First-principles data

Formula & Symmetry & Case & observed & Theory & Remark & Result \\
\hline
hcp Cd & P63/mmc & (10-10) surface, 10.2 Å film & Cd (phase not stated): mean surface energy = 0.67 J/m² (573 K) & PBE+D3 & doubtful & surface energy γ 0.62 J/m2 \\
TiCoSi & P31m & neutral Si vacancy (next to 6 Co and 3 Ti), 27-atom cell & - & vdW-DF-C09 & - & density of states within about 0.4 eV of the Fermi energy 0.783 states/eV per atom \\
CdHgSTe & P3m1 & neutral sulfur-on-cadmium antisite defect (SCd), 36 atoms per supercell & - & DFT (PBEsol) & doubtful: the moment doesn't fit the electron count, so bands are partly filled on this k-mesh & M_tot per cell 1.675 μ_B; largest local spin magnetic moment μ_spin 0.338 μ_B \\
GaAl & R-3m & gallium-site tin (SnGa), 25% Sn substitution & - & DFT (PBE) & doubtful: the k-mesh, or the interpolation on it, may be too coarse & density of states within about 0.4 eV of the Fermi energy 0.406 states/eV per atom \\
SiGe & Cm & neutral Si vacancy (site 6 of 6), 36-atom cell, Ge-rich & - & DFT-LDA & - & ΔEf 2.48 eV \\
rock-salt rubidium fluoride (001) surface & Fm-3m & thickness t = 11.2 Å & - & PBEsol+D3(BJ) & - & surface energy γ 0.43 J/m2 \\
rock-salt ytterbium monosulfide (001) surface & Fm-3m & thickness t = 17.0 Å & - & DFT (PBE) & - & surface energy γ 0.54 J/m2 \\
SnGeO4 & Cmmm & germanium-site aluminum (AlGe), substituted fraction x = 1/4 & - & DFT (PBE) & - & energy of substitution -1.93 eV \\